First-principles data

[r²SCAN with semicore states] amorphous In-Ga-Zn oxide (In:Ga:Zn = 1:2:1), Ga atom (bonded to 5 O at 1.84 to 2.09 Å), defect-free, quenched sample 1 (remark: such values missed their lab check; a learned potential made the glass): ⁷¹Ga C_Q = -12.1 MHz
[r²SCAN with semicore states] a-InGaZnO4 (low density, 5.53 g/cc), In atom (bonded to 6 O at 2.14 to 2.29 Å), defect-free quenched configuration #6 (remark: such values missed their lab check, which had only other elements; a learned potential made the glass): C_Q(¹¹⁵In) = 184 MHz
[r²SCAN] amorphous In-Ga-Zn-O (In:Ga:Zn = 2:1:1), O atom (bonded to 2 In, 1 Ga and 1 Zn; 3.46 Å from the defect) at an O vacancy (charge +2; the missing O was bonded to 1 In, 1 Ga and 1 Zn; nearest metals Ga at 2.1 Å, Zn at 2.1 Å, In at 2.3 Å, In at 3.7 Å and In at 3.8 Å) (remark: such values missed their lab check; a learned potential made the glass): ¹⁷O quadrupolar coupling constant C_Q = 1.65 MHz, asymmetry parameter of the nuclear quadrupole interaction = 0.46
[r²SCAN on r²SCAN+rVV10 geometries] bare RuAl(110), Cl atom (in Cl4Mo; bonded to Mo, and to Al of the surface) of reacted MoCl5 (split into Cl4Mo (on Al and Ru) and Cl (on Al and Ru)), coverage 1.00 per nm² (remark: other products may be lower): Bader atomic charge q(Cl) in the electronic ground state = -0.67 e, Bader charge of Cl with the core hole (hole charge included) = -0.08 e, Bader electron gain ΔN of the adsorbate in response to core ionization (overestimates the transferred charge) = 0.59
[HISS] hexagonal lanthanum sesquioxide (P-3m1), La vacancy, spin magnetic moments of 1 and 0 μB in charge states -2 and -3, respectively (remark: one charge is never the lowest (negative U); such values missed their lab check): vertical optical emission energy, conduction band to defect, charge -2 before capture = 3.05 eV
[transition-state theory on optB88-vdW//r²SCAN+rVV10] clean Mo(110), reaction MoCl5 → MoCl4* + Cl* at a full inhibitor layer of hexanethiol (bound by HexSH → C6H13* + S* + ½ H2; 2.6 per nm²), 1.54 nm² supercell, gas pressure 10 Pa (remark: not checked against measurements; an upper limit; its electronic state is in doubt; other bonds change too; the adsorbed precursor is ionized, so this holds only at about one per cell; the inhibitors move aside, over an unknown barrier; with estimated vibrations): log10(r_net / s⁻¹) per site at 250 °C, competing reactions neglected = 4.1, log10(r_net / s⁻¹) per site at 400 °C, competing reactions neglected = 4.1, log10(r_net / s⁻¹) per site at 550 °C, competing reactions neglected = 2.3
[HSE06 + Boltzmann transport with a constant relaxation time] ScRhSi2 (Pnma), relaxed using the r2SCAN functional, b the shortest axis and c the longest (remark: the same calculation in r2SCAN missed its lab check on Hall coefficients for a constant mean free path; may not be converged; so anisotropic that a polycrystal's value can lie far from the mean): ordinary R_H at 295 K (H ∥ a, low-field limit, negative if electron-like) = -2.89 ×10⁻¹⁰ m³/C, low-field ordinary Hall constant at 295 K for a field applied along the b direction (positive if hole-like) = -9.21 ×10⁻¹⁰ m³/C, initial slope dρ_H/dB of the ordinary Hall resistivity at 295 K for B ∥ c (negative if electron-like) = 16.7 ×10⁻¹⁰ m³/C, ordinary ⟨R_H⟩ (295 K, B → 0, orientation average) = 1.54 ×10⁻¹⁰ m³/C
[LDA] wurtzite GaN with compensating vacancies on 4.17% of the cation sites and compensating vacancies on 4.17% of the N sites, stress-free, Ga46N46 cell, uniform polarization reversal through the layered hexagonal structure (remark: the same calculation in r2SCAN+rVV10 missed its lab check; real films switch at far lower fields): intrinsic coercive field from max. dE/dP along the path, forward switching = 39.3 MV/cm, backward-switching intrinsic E_c, from the steepest gradient of the energy–polarization path = 39.2 MV/cm